## amorphous InGaZnO4 of low density (5.24 g/cm³), Ga atom (neighbours O at 1.80, 1.81, 1.87 and 1.91 Å; nearest metal Zn at 2.81 Å; 4.84 Å from the defect) at an O vacancy holding one H (charge 0; as H on metal; the missing O was bonded to 1 In, 1 Ga and 1 Zn; nearest metals Zn at 2.1 Å, Ga at 2.2 Å, In at 2.3 Å, Zn at 2.8 Å and In at 3.0 Å)
HSE06 on r²SCAN geometries results
remark: not checked against measurements; a learned potential made the glass; this method's Ga and In couplings were 30 to 70% too small in two measured radicals; the isotropic part lacks core polarization; this form is never the stable one in HSE06
isotropic hyperfine coupling a<sub>iso</sub> of gallium-69: 51.2 MHz
⁶⁹Ga hyperfine tensor principal component with the smallest absolute value: 47.9 MHz
intermediate-magnitude ⁶⁹Ga A-tensor principal component: 48.3 MHz
⁶⁹Ga hyperfine coupling A<sub>zz</sub> (largest-magnitude principal value): 57.4 MHz